Calculated properties

At the PBEsol, quasi-harmonic to first order level, CoAl3O6 (R3, No. 146) shows a PBEsol coefficient of linear thermal expansion (CLTE) at 300 K, averaged over the three axes of 5.6 ppm/°C, a mean linear CTE (300–1000 K, PBEsol) of 7.6 ppm/°C, an average Grüneisen parameter at 300 K (PBEsol) of 1.26 and an α_V B_T (300 K, PBEsol) of 3.99 MPa/K.

According to r2SCAN meta-GGA, Ni2CdIn2 (P-3m1, No. 164) has a net magnetic moment μ of 0.00 μ_B/atom.